With Stillinger-Weber (force field), we obtain for Cd6S3Se2Te (space group Cm) a lowest optical phonon at the zone centre (negative if imaginary) of 59.03 cm⁻¹. Calculations on TiMoRh₃Co₃ (space group P4̄m2) with MACE-MPA-0 (machine-learned potential) yield a lowest optical phonon at the zone centre (negative if imaginary) of 131.4 cm⁻¹. With MACE-MPA-0 (machine-learned potential), we obtain for Ti₄Rh₅Ni (space group P4/mmm) a lowest optical phonon at the zone centre (negative if imaginary) of 51.43 cm⁻¹. Calculations on pyrite-type MgTe₂ (space group Pa3̄) (+0.75% biaxial strain in the (111) plane) with PET-OMat-S+D3(BJ) (machine-learned potential) yield a lowest optical phonon at the zone centre (negative if imaginary) of 57.80 cm⁻¹. With PET-OMAD-S (machine-learned potential), we obtain for MgHgZn₂O₄ (space group P3m1) (+2.25% shear strain between [0001] and [1-100]) a lowest optical phonon at the zone centre (negative if imaginary) of 23.08 cm⁻¹. With PET-OMAD-S+D3(BJ) (machine-learned potential), we obtain for ScInAl₂N₄ (space group P4̄2m) a lowest optical phonon at the zone centre (negative if imaginary) of 172.8 cm⁻¹. Calculations on ordered CdSe₀.₅Te₀.₅ (space group P3m1) (+3% biaxial strain in the (0001) plane, other dimensions held) with PET-OMat-S (machine-learned potential) yield a lowest optical phonon at the zone centre (negative if imaginary) of 34.62 cm⁻¹. Calculations on ordered AlSb₀.₇₅As₀.₂₅ (space group P4̄3m) with PET-OMat-S (machine-learned potential) yield a lowest optical phonon at the zone centre (negative if imaginary) of 66.83 cm⁻¹. Calculations on vacancy-ordered double perovskite Cs₂TeCl₆ (space group Fm3̄m) with r2SCAN yield a lowest optical phonon at the zone centre (negative if imaginary) of 47.55 cm⁻¹. With PET-OMAD-S (machine-learned potential), we obtain for layered LiCoO₂ (+1% uniaxial strain along [0001]) a lowest optical phonon at the zone centre (negative if imaginary) of 235.3 cm⁻¹. With PET-OMat-S (machine-learned potential), we obtain for CaNdV₂O₅ (space group P4/mmm) a lowest optical phonon at the zone centre (negative if imaginary) of -126.3 cm⁻¹. With PBE+D3, we obtain for tetragonal AgI (space group P4/nmm) (+3% biaxial strain in the (001) plane) a lowest optical phonon at the zone centre (negative if imaginary) of -32.44 cm⁻¹.